Computed values

We ran LDA on the point defect Rh(Si) in β-Y2Si2O7 (space group C2/m) (1 of 6 replaced) (remark: doubtful: it includes the strain energy of another functional's geometry) and found that its substitution energy is 9.64 eV.
When the point defect P(S) (site 2 of 4) in Nb2MoVS8 (space group P-6m2) (1 of 24 replaced) is calculated with r²SCAN+D3(BJ), the lattice constant a is 3.267 Å, the lattice constant c is 24.20 Å, the mean distance from the doped site to its 3 nearest neighbours is 2.411 Å and the change in volume per atom is -0.107 %.
When a (110)-oriented Y5PtAu4 surface (space group P4/mmm) (10.0 Å thick) is calculated with vdW-DF3-opt2 (remark: doubtful: it includes the strain energy of another functional's geometry), the surface energy is 1.18 J/m2.
We ran PBEsol on a (110)-oriented VMo surface (space group Pm-3m) (12.9 Å thick) and found that its density of states within about 0.2 eV of the Fermi level is 0.879 states/eV per atom.
When Mo substituting for Mn in ScMnPt2 (space group P4/mmm) (1 in 8) is calculated with r²SCAN (remark: doubtful), the net spin moment of the cell is 32.28 μB.
We ran r²SCAN+D3(BJ) on Sb7As (space group Fmm2) and found that its mean distance from As to its 6 nearest neighbours is 3.081 Å.
When a (010)-oriented TiAl2 surface (space group Pmmn) (5.6 Å thick) is calculated with PET-MAD-S 1.6 (machine-learned potential), the surface energy is 1.61 J/m2.
We ran BEEF-vdW on Pt2CoNi4Al7 (space group Pm) and found that its formation energy is -0.72 eV/atom.
When a neutral rubidium-on-potassium antisite defect in Rb₂KAu₃Bi₂ (space group R-3m, rhombohedral) (32-site supercell) is calculated with HISS, the calculated widest gap near the Fermi level is 1.480 eV and the calculated gap between filled and empty levels is 1.480 eV.
We ran PBEsol on a (100)-oriented BaCoO3 surface (space group Cmcm) (8.5 Å thick) and found that its density of states within about 0.2 eV of the Fermi level is 0.653 states/eV per atom, its spin polarisation near the Fermi level is -45.18 % and its largest spin moment on one atom is 1.643 μB.
We ran r²SCAN on Pt6Pd4Si5 (space group C2) and found that its density of states within about 0.4 eV of the Fermi level is 0.320 states/eV per atom.
We ran PBEsol on the point defect Hf(Zr) (site 3 of 3) in ScZr5N6 (space group C2/m) (1 of 15 replaced) and found that its density of states within about 0.4 eV of the Fermi level is 0.300 states/eV per atom.
We ran LDA on a (001)-oriented ScRu4Sn6 surface (space group I-42m) (14.6 Å thick) and found that its density of states within about 0.2 eV of the Fermi level is 0.515 states/eV per atom.
When the point defect Te(P) (site 2 of 4) in InAl5P4Sb2 (space group P1) (1 of 12 replaced) is calculated with PET-MAD-S 1.6 (machine-learned potential), the substitution energy is 0.44 eV.
We ran PBEsol on a (010)-oriented LiPoO2Br surface (space group P21/m) (4.1 Å thick) and found that its surface energy is 0.37 J/m2.
We ran AM05 on VH4O2I2 (space group C2/m) and found that its largest spin moment on one atom is 2.749 μB.
When the (100) surface of V10Mo (space group C2/m) (10.6 Å film) is calculated with HSE06 (remark: doubtful: it includes the strain energy of another functional's geometry), the surface energy is 2.81 J/m2.
We ran PBEsol on Ti4TaNbP2 (space group Amm2) and found that its density of states within about 0.4 eV of the Fermi level is 0.699 states/eV per atom, its shear modulus (Hill average) is 93.97 GPa, its Young's modulus (Hill average) is 240.5 GPa, its highest zone-centre vibration of the computed cell is 422.1 cm⁻¹, its energy of mixing from Ti2TaP and Ti2NbP in the Cmcm structure is 0.053 meV/atom and its Poisson's ratio (Hill average) is 0.280.
We ran PBEsol on TaAs2 (space group C2/m) and found that its volume is 17.6 Å³/atom.
We ran r²SCAN+D3(BJ) on the neutral point defect Zr(At) in ZrVAt6 (space group P-31m) (24-atom supercell) and found that its net spin moment of the cell is 8 μB and its largest spin moment on one atom is 2.637 μB.
When SrLa3Ag2Zn2 (space group Cm) is calculated with PBEsol (remark: doubtful: the cell and its end members may not have kept one structure), the energy of mixing from Sr2AgZn and La2AgZn in the Amm2 structure is 16.80 meV/atom.
We ran PBEsol on the neutral point defect V(Pt) in YPt2Cu (space group P4/mmm) (supercell size: 32 atoms, reference: pure elements) and found that its formation energy is 2.11 eV.
When V3Te2 (space group I4/mmm) is calculated with rVV10, the elastic constant C33 is 68.38 GPa, the elastic constant C44 is 9.73 GPa and the Poisson's ratio (Hill average) is 0.307.
When ZrTiGe2O8 (space group Cmm2) is calculated with HSE06, the lattice constant a is 6.381 Å, the lattice constant b is 6.491 Å, the lattice constant c is 6.017 Å, the density is 5.495 g/cm³, the mean distance to the nearest neighbour is 1.911 Å and the shortest distance between two atoms is 1.868 Å.